Q: What does harmonic transition-state theory on r2SCAN+rVV10//rev-vdW-DF2 give for AlH(CH₃)Cl* → AlH(CH₃)* + Cl*, Al/Cu-terminated θ-CuAl₂(101) (remark: the same calculation in rev-vdW-DF2 missed its lab check on barriers)?
A: The log10 of the forward rate constant in s⁻¹ (200 °C) is 12.6, the log10 of the forward rate constant in s⁻¹ (300 °C) is 12.7, the log10 of the forward rate constant in s⁻¹ (400 °C) is 12.7, the log10 of the backward rate constant in s⁻¹ (300 °C, per site at unit coverages) is 11.3 and the log10 of the reaction probability per collision from the gas (300 °C) is 0.0.

Task: estimate the harmonic transition-state theory on rev-vdW-DF2 result for the elementary step acac* → CH₃C(O)CHC(CH₂)O* + H* on the (100) surface of rhodium (acac: acetylacetonate) (remark: this method missed its lab check on barriers).
Answer: log10 of the forward rate constant in s⁻¹ (200 °C) 10.0, log10 of the forward rate constant in s⁻¹ (300 °C) 10.4, log10 of the forward rate constant in s⁻¹ (400 °C) 10.6 and log10 of the backward rate constant in s⁻¹ (300 °C, per site at unit coverages) 6.6

Task: estimate the harmonic transition-state theory on RPBE//rev-vdW-DF2 result for the formation of CH₃CH(CH₃)CH₃* and RuF₄* from Ru(CH₃CH(CH₂)CH₃)F₄* and H* on the Al/Ru-terminated (110) facet of RuAl (remark: a much lower path may exist).
Answer: log10 of the forward rate constant in s⁻¹ (200 °C, per site at unit coverages) -5.0, log10 of the forward rate constant in s⁻¹ (300 °C, per site at unit coverages) -1.9, log10 of the forward rate constant in s⁻¹ (400 °C, per site at unit coverages) 0.3 and log10 of the backward rate constant in s⁻¹ (300 °C, per site at unit coverages) -5.3

Task: estimate the harmonic transition-state theory on r2SCAN+rVV10//rev-vdW-DF2 result for SiH₂Cl₂_ad → SiHCl₂_ad + H_ad on the (010) facet of ScSi terminated by both Sc and Si (axis lengths c < a < b) (remark: the same calculation in rev-vdW-DF2 missed its lab check on barriers; a much lower path may exist; it probably has a faster way to split; DFT didn't follow the whole path; a reactant or product has no intact minimum).
Answer: log10 of the forward rate constant in s⁻¹ (200 °C) -5.4, log10 of the forward rate constant in s⁻¹ (300 °C) -2.2, log10 of the forward rate constant in s⁻¹ (400 °C) 0.1 and log10 of the reaction probability per collision from the gas (300 °C) 0.0

Q: What does harmonic transition-state theory on r2SCAN+rVV10//rev-vdW-DF2 give for the reaction Ru(EtCp)(dmpd)* → Ru(CH3C(CH)CHC(CH2)CH3)(EtCp)* + H* on Ru(0001) precovered with 7.5 CO per nm² (1.59 nm² cell, dmpd: 2,4-dimethylpentadienyl) (remark: the same calculation in rev-vdW-DF2 missed its lab check on clean surfaces' barriers; may be too fast, as any rise to the separated fragments isn't counted)?
A: The log10 of the forward rate constant in s⁻¹ (200 °C) is 8.6, the log10 of the forward rate constant in s⁻¹ (300 °C) is 9.4 and the log10 of the forward rate constant in s⁻¹ (400 °C) is 10.0.

Task: estimate the harmonic transition-state theory on rev-vdW-DF2 result for SiHBr* → SiH* + Br* on Mo(321) (remark: this method missed its lab check on barriers; no saddle, as the path falls straight to the products).
Answer: log10 of the forward rate constant in s⁻¹ (200 °C) 10.8 and log10 of the backward rate constant in s⁻¹ (300 °C, per site at unit coverages) 0.6

Task: estimate the harmonic transition-state theory on RPBE//rev-vdW-DF2 result for the reaction Ir(C2H4)2(acac)* → Ir(CH3C(O)CC(CH3)O)(C2H4)2* + H* on Ir(111) precovered with 5.6 CO per nm² (1.61 nm² cell, acac: acetylacetonate) (remark: the barrier may be too high, as the path starts above the reactants' lowest state; may be too fast, as any rise to the separated fragments isn't counted; the reactant is unbound in this method, so this means little).
Answer: log10 of the forward rate constant in s⁻¹ (200 °C) 1.6, log10 of the forward rate constant in s⁻¹ (300 °C) 3.4 and log10 of the forward rate constant in s⁻¹ (400 °C) 4.8

Task: estimate the harmonic transition-state theory on r2SCAN+rVV10//rev-vdW-DF2 result for the reaction MoOI3* → MoI3* + O* on Mo/Si-terminated tetragonal MoSi2(110) (remark: the same calculation in rev-vdW-DF2 missed its lab check on barriers; the barrier may be far too high, as the top wasn't joined to the reactant; no saddle, as the path falls straight to the products).
Answer: log10 of the forward rate constant in s⁻¹ (200 °C) 7.1, log10 of the forward rate constant in s⁻¹ (300 °C) 8.0, log10 of the forward rate constant in s⁻¹ (400 °C) 8.7 and log10 of the backward rate constant in s⁻¹ (300 °C, per site at unit coverages) 9.6